DFT results

Crystal  Space group  System  Theory  Remark  Result
InGaZnO4  P2/m  Se on O's site, Ga and Zn ordered in rows, charge +3, spin 1/2, on the O site with 1 Ga and 3 In at a mean 2.15 Å, about C1 symmetry  PBEsol on HSE06 geometries  this charge is never the stable one  sum of Ga atomic spin populations 0.02 electrons; sum of In atomic spin populations 0.05 electrons; sum of O atomic spin populations 0.50 electrons; sum of Se atomic spin populations 0.42 electrons; sum of Zn atomic spin populations 0.01 electrons
zinc-blende gallium phosphide  F-43m, cubic  point defect Va_P, net charge 0, electron spin 1/2, roughly Cs local symmetry  HSE06  this charge is never the stable one  sum of Ga atomic spin populations 0.65 electrons; sum of P atomic spin populations 0.35 electrons
α-quartz SiO2  P3221  Ga on Si's site next to N on O's site, charge +1, spin 1/2, about C1 symmetry  r2SCAN on HSE06 geometries  -  sum of Ga atomic spin populations -0.01 electrons; sum of N atomic spin populations 0.67 electrons; sum of O atomic spin populations 0.33 electrons; sum of Si atomic spin populations 0.01 electrons
wurtzite GaN  P63mc  Ge on Ga's site next to a vacancy of Ga, charge 0, spin 1, about C1 symmetry  HSE06  -  sum of Ga atomic spin populations -0.03 electrons; sum of Ge atomic spin populations 0.00 electrons; sum of N atomic spin populations 2.03 electrons
monoclinic gallium oxide  -  point defect N_i, +1 charge state, spin-1, near-Cs symmetry  r2SCAN on HSE06 geometries  -  sum of Ga atomic spin populations 0.10 electrons; sum of N atomic spin populations 1.05 electrons; sum of O atomic spin populations 0.85 electrons